Simulation summary

Calculations on Mn2OS [P21/m] (-2.4% biaxial strain in the (100) plane) with SevenNet-l3i5 (machine-learned potential) (remark: doubtful: it relaxed to a cell whose proportions differ from the given one's by over 8%) yield an E_strained − E_unstrained of 10.87 meV per atom and a ⟨σ_∥⟩ (tension positive) of -4.603 GPa.
Calculations on Y3Ge6N11 [P4bm] (+1.5% biaxial strain in the (001) plane) with PBEsol yield an E_strained − E_unstrained of 3.521 meV per atom and a ⟨σ_∥⟩ (tension positive) of 3.089 GPa.
Calculations on ordered Sc0.5Al0.5N [P4/mmm] (+2% biaxial strain in the (001) plane) with PET-MAD-S 1.6 (machine-learned potential) yield an E_strained − E_unstrained of 10.52 meV per atom and a ⟨σ_∥⟩ (tension positive) of 8.032 GPa.
Calculations on SrAgAs (strontium silver arsenide) [P63/mmc] (+2.4% uniaxial strain along [1-100]) with PBE yield an E_strained − E_unstrained of 3.984 meV per atom and a uniaxial stress (tension positive) of 2.088 GPa.
Calculations on VOF [P21/c] (+1% uniaxial strain along [001]) with CHGNet 0.3.0 (machine-learned potential) yield an E_strained − E_unstrained of 0.469 meV per atom and a uniaxial stress (tension positive) of 1.315 GPa.
With MACE-MPA-0 (machine-learned potential), we obtain for PtPdSi2 (platinum palladium silicide) [P21/m] (-2% biaxial strain in the (001) plane) an E_strained − E_unstrained of 8.939 meV per atom and a ⟨σ_∥⟩ (tension positive) of -4.910 GPa.
Calculations on Fe3CoS2Se2 [Pm] (-3% uniaxial strain along [100]) with PET-OMat-S (machine-learned potential) yield an E_strained − E_unstrained of 7.343 meV per atom and a uniaxial stress (tension positive) of -6.159 GPa.
Calculations on ordered MoS1.5Se0.5 [P3m1] (+3% uniaxial strain along [1-100], other dimensions held) with MACE-MPA-0+D3(BJ) (machine-learned potential) yield an E_strained − E_unstrained of 13.12 meV per atom and a uniaxial stress (tension positive) of 7.324 GPa.
With SevenNet-l3i5 (machine-learned potential), we obtain for Ba2PbSnO6 (barium lead tin oxide) [P4/mmm] (-0.5% biaxial strain in the (001) plane) an E_strained − E_unstrained of 0.614 meV per atom and a ⟨σ_∥⟩ (tension positive) of -1.268 GPa.
With PET-MAD-S 1.6 (machine-learned potential), we obtain for wurtzite AlN [P63mc] (-0.5% biaxial strain in the (0001) plane) an E_strained − E_unstrained of 0.731 meV per atom and a ⟨σ_∥⟩ (tension positive) of -2.276 GPa.
With PET-OMat-S+D3(BJ) (machine-learned potential), we obtain for WMoS2Se2 [P-6m2] (-3% biaxial strain in the (0001) plane) an E_strained − E_unstrained of 27.24 meV per atom and a ⟨σ_∥⟩ (tension positive) of -8.233 GPa.
With PBEsol, we obtain for Pb3S2Se [I4/mmm] (+1.5% uniaxial strain along [001], other dimensions held) an E_strained − E_unstrained of 2.519 meV per atom and a uniaxial stress (tension positive) of 1.950 GPa.
Calculations on GeCSi6 [Cm] (-2.4% biaxial strain in the (100) plane) with PET-MAD-S 1.6 (machine-learned potential) yield an E_strained − E_unstrained of 13.77 meV per atom and a ⟨σ_∥⟩ (tension positive) of -5.177 GPa.
Calculations on the Ta-Ni compound TaNi3 [Pmmn] (-1.2% uniaxial strain along [001]) with EAM (force field) yield an E_strained − E_unstrained of 1.089 meV per atom and a uniaxial stress (tension positive) of -2.475 GPa.
With PBE, we obtain for rutile HfO2 (+3.6% uniaxial strain along [100]) an E_strained − E_unstrained of 6.919 meV per atom and a uniaxial stress (tension positive) of 5.092 GPa.
With r²SCAN, we obtain for PbIn2O4 (lead indium oxide) [Ama2] (+0.75% shear strain between [001] and [010]) an E_strained − E_unstrained of 0.043 meV per atom and a shear stress σ_s of 0.082 GPa.